Within PBEsol, the (110) face of AlGaIn2S6 (C2/c, no. 15) (8.3-Å-thick slab) is found to have a calculated smallest direct gap of 1.753 eV.